Computed values

Q: What does rSCAN give for tin dioxide (SnO₂) in I4̄, tetragonal (remark: doubtful: it includes the strain energy of another functional's geometry)?
A: The formation energy is -1.43 eV per atom.
Experimentally, SnO2 (tetragonal, P42/mnm) has a formation enthalpy of -580.7 kJ/mol (298 K).

Task: estimate the MACE-MPA-0 (machine-learned potential) result for BaSeTe in Cc, monoclinic.
Answer: formation energy -1.29 eV per atom